First-principles data

At the optB88-vdW level, a (110) film of La3Zn2Al (about 13 Å thick, with In for the outermost Al) shows a density of states within about 0.2 eV of the Fermi level of 0.853 states/eV per atom.
At the r2SCAN level, CaNi₂Ga₂ (100) (P4/nmm, no. 129) (4.1 Å film) shows a surface energy of 1.08 J/m2.
At the PBEsol level, a neutral Oᵢ center in MgRh₂Al (Fm3̄m, no. 225) (32-atom cell, from the pure elements) shows a defect formation energy of -0.08 eV.
According to HSE06, an In_Zn center in ordered ZnSe₀.₂₅Te₀.₇₅ (P4̄3m, no. 215) (1 in 16) has a calculated widest gap near the Fermi level of 1.579 eV and a calculated gap between filled and empty levels of 0.000 eV.
According to HSE06, a neutral Sn_Ge center in a sheet of Ge₂SnF₈ (33-atom cell) (remark: doubtful) has an ionization energy of 7.66 eV.
At the LDA level, Y3Au4Si4 (Immm) (remark: doubtful: it includes the strain energy of another functional's geometry) shows an energy of formation of -0.81 eV/atom.
At the r2SCAN level, Al2BP2As (P3m1) shows a lattice constant a of 3.713 Å and a lattice constant c of 9.229 Å.
At the PET-MAD-S 1.6 (machine-learned potential) level, SrCaCu2P2 (P-3m1) shows an energy of formation of -0.98 eV/atom.